{"formula": "pristine Al(111)", "case": "N atom (in C6H14N; bonded to 2 C, and to Al of the surface) of the adsorbed product of the step SiH3(NiPr2) → SiH3* + NiPr2*, coverage 0.91 per nm²", "xc": "PBEsol ΔSCF on r²SCAN+rVV10 geometries", "remark": "its lab check passed, but had no case like this; the product may have lower forms", "N 1s core-level binding energy relative to E_F (calibrated against one experimental peak) [eV]": 397.27}
{"formula": "monoclinic HfO2(010) sandwiched between TiN(001) electrodes with an excess of 7.5 O atoms/nm²", "case": "N atom (bonded to 5 Ti at 2.01 to 2.20 Å; 2.9 Å from the defect's centre; 2.5 Å into the electrode from the electrode's outer plane) at interstitial O (2.4 Å into the electrode from the electrode's outer plane) in a stack", "xc": "PBEsol ΔSCF on r²SCAN geometries", "remark": "atoms' shifts narrowly missed their lab check; one small model of the interface; includes a wider rearrangement of the stack", "N 1s BE (vs. E_F, calibrated to one measured line) [eV]": 396.62, "N 1s CLS vs. the average BE in the defect-free electrode interior [eV]": -0.68, "ΔE_init(N 1s) relative to the mean binding energy inside the electrode of the defect-free cell [eV]": -0.59, "screening contribution to the N 1s binding-energy shift, referenced to the average inside the electrode of the defect-free stack [eV]": -0.09}
{"formula": "β-Si3N4(0001) (6.0 NH2/nm², 6.0 NH/nm²)", "case": "surface N atom (bonded to 2 Si, and to Ni of the adsorbate; 1.5 Å below the adsorbate-free surface's top heavy atom) beside the adsorbed product of the step N-H* + NiCp2 → N-Ni(C5H5)* + CpH, coverage 0.67 per nm²", "xc": "r²SCAN ΔSCF on r²SCAN+rVV10 geometries", "remark": "its lab check passed, but had no case like this; the product may have lower forms", "N 1s binding energy (referenced to the vacuum level of the adsorbate-free surface, calibrated to one measured line) [eV]": 399.47, "N 1s binding energy shift relative to the substrate peak [eV]": -0.95, "N 1s XPS shift due to initial-state effects, measured from the substrate's own peak [eV]": -0.63, "final-state contribution to the N 1s core-level shift relative to the substrate peak [eV]": -0.32}
{"formula": "bare C54-TiSi2(001)", "case": "N atom (bonded to 2 C, and to Ti of the surface; one of 2 alike) of intact adsorbed Sn(NMe2)4, coverage 0.64 per nm²", "xc": "RPBE ΔSCF on r²SCAN+rVV10 geometries", "remark": "its lab check passed, but had no case like this; the thin slab distorts; the surface is metastable, as it has a lower form; partly dissociated, with a bond stretched by over 18%; at best metastable, as a reacted form is lower", "N 1s core-level binding energy relative to E_F (calibrated against one experimental peak) [eV]": 397.97}
{"formula": "pristine Ir(111)", "case": "N atom (in C8H20N2Si; bonded to 2 C and Si, and to Ir of the surface) of reacted SiH2(NEt2)2 (split into C8H20N2Si (on Ir) and 2 × H (on Ir)), coverage 0.63 per nm²", "xc": "PBEsol ΔSCF on r²SCAN+rVV10 geometries", "remark": "its lab check passed, but had no case like this; other products may be lower", "N 1s core-level binding energy relative to E_F (calibrated against one experimental peak) [eV]": 398.95}
{"formula": "(2×1)-reconstructed Si(100) surface with one Si–NH2 and one Si–H per dimer, all Si–NH2 on the same side of the row", "case": "surface N atom (bonded to 2 H and Si, and to Cl of the adsorbate; donating an H bond to N; level with the adsorbate-free surface's top heavy atom) beside intact adsorbed ClF3, coverage 0.85 per nm²", "xc": "r²SCAN ΔSCF on r²SCAN+rVV10 geometries", "remark": "at best metastable, as a reacted form is lower", "N 1s binding energy (referenced to the vacuum level of the adsorbate-free surface, calibrated to one measured line) [eV]": 403.76}
{"formula": "hydroxylated m-HfO2(001) slab with 7.6 bridge-bonded OH per nm² of surface", "case": "N atom (bonded to 3 H, and to Hf of the surface; donating an H bond to O) of intact adsorbed NH3, coverage 0.95 per nm²", "xc": "r²SCAN ΔSCF on r²SCAN+rVV10 geometries", "remark": "its lab check passed, but had no case like this", "N 1s binding energy (referenced to the vacuum level of the adsorbate-free surface, calibrated to one measured line) [eV]": 405.26}
{"formula": "SiO2(101) (α-cristobalite, 4.9 NH2 nm⁻²)", "case": "surface N atom (bonded to 2 H, and to O of the adsorbate; donating an H bond to N; 0.7 Å above the adsorbate-free surface's top heavy atom) beside reacted O3 (split into H2NO (with NH2 from the slab, with no bond to the surface) and O2 (on Si)), coverage 0.61 per nm²", "xc": "HSE06 ΔSCF on r²SCAN+rVV10 geometries", "remark": "its lab check passed, but had no case like this; one of several forms of this termination; the surface is metastable, as it has a lower form; other products may be lower", "N 1s binding energy (referenced to the vacuum level of the adsorbate-free surface, calibrated to one measured line) [eV]": 405.11}
{"formula": "pristine Pt(111)", "case": "N atom (in C6H18N3Si; bonded to 2 C and Si, and to Pt of the surface; one of 2 alike) of reacted SiH(NMe2)3 (split into C6H18N3Si (on Pt) and H (on Pt)), coverage 0.94 per nm²", "xc": "PBEsol ΔSCF on r²SCAN+rVV10 geometries", "remark": "its lab check passed, but had no case like this; other products may be lower", "N 1s core-level binding energy relative to E_F (calibrated against one experimental peak) [eV]": 399.12}
{"formula": "pristine Cu(110)", "case": "N atom (in NH2; bonded to 2 H, and to 2 Cu of the surface; one of 2 alike) of the adsorbed product of the step N2H4 → NH2* + NH2* (N2H4 dissociates at its N-N bond), coverage 0.93 per nm²", "xc": "r²SCAN ΔSCF on r²SCAN+rVV10 geometries", "remark": "the product may have lower forms", "N 1s core-level binding energy relative to E_F (calibrated against one experimental peak) [eV]": 397.67}
{"formula": "pristine GaAs(110)", "case": "N atom (in FN; bonded to F, and to As and Ga of the surface) of reacted NF3 (split into FN (on As and Ga) and 2 × F (on Ga)), coverage 0.74 per nm²", "xc": "HSE06 ΔSCF on r²SCAN+rVV10 geometries", "remark": "its lab check passed, but had no case like this; other products may be lower; less sure, as electrons probably drifted into a level that the hole pulls down", "N 1s binding energy (referenced to the vacuum level of the adsorbate-free surface, calibrated to one measured line) [eV]": 404.21}
{"formula": "bare Ge(100), with buckled dimers (p(2×2))", "case": "N atom (in H3N2; bonded to 2 H and N, and to Ge of the surface) of the adsorbed product of the step N2H4 → NHNH2* + H* (N2H4 dissociates at a bond to H), coverage 0.78 per nm²", "xc": "r²SCAN ΔSCF on r²SCAN+rVV10 geometries", "remark": "the product may have lower forms", "N 1s binding energy (referenced to the vacuum level of the adsorbate-free surface, calibrated to one measured line) [eV]": 406.04}
{"formula": "clean, distorted cubic TaN(100) surface", "case": "surface N atom (bonded to 2 Ta, and to C of the adsorbate; 0.7 Å above the adsorbate-free surface's top heavy atom) beside intact adsorbed CO2, coverage 0.65 per nm²", "xc": "r²SCAN ΔSCF on r²SCAN+rVV10 geometries", "remark": "its lab check passed, but had no case like this; the thin slab distorts; the surface is metastable, as it has a lower form; the slab is probably too thin, so it may be 0.4 eV off; a bond of the surface opens", "N 1s core-level binding energy relative to E_F (calibrated against one experimental peak) [eV]": 397.11, "N 1s binding energy shift relative to the substrate peak [eV]": -1.31, "N 1s XPS shift due to initial-state effects, measured from the substrate's own peak [eV]": -1.53, "final-state contribution to the N 1s core-level shift relative to the substrate peak [eV]": 0.22}
{"formula": "pristine MgO(100)", "case": "N atom (bonded to 2 C and W, and to Mg of the surface; one of 2 alike) of intact adsorbed W(NtBu)2(NMe2)2, coverage 0.57 per nm²", "xc": "HSE06 ΔSCF on r²SCAN+rVV10 geometries", "remark": "its lab check passed, but had no case like this", "N 1s binding energy (referenced to the vacuum level of the adsorbate-free surface, calibrated to one measured line) [eV]": 402.43}
{"formula": "bare, unpassivated (101) surface of the anatase polymorph of TiO2", "case": "N atom (bonded to 3 Si) of intact adsorbed trisilylamine, coverage 0.86 per nm²", "xc": "r²SCAN ΔSCF on r²SCAN+rVV10 geometries", "remark": "its lab check passed, but had no case like this; at best metastable, as a reacted form is lower", "N 1s binding energy (referenced to the vacuum level of the adsorbate-free surface, calibrated to one measured line) [eV]": 403.55}
{"formula": "ruthenium (0001) bearing a complete H adlayer in the fcc positions", "case": "N atom (in C8H22N2Si; bonded to 2 H, C and Si) of reacted SiH2(NHtBu)2 (turned into C8H23N2Si (with H from the slab, on Ru)), coverage 0.63 per nm²", "xc": "r²SCAN ΔSCF on r²SCAN+rVV10 geometries", "remark": "its lab check passed, but had no case like this; other products may be lower", "N 1s core-level binding energy relative to E_F (calibrated against one experimental peak) [eV]": 400.88}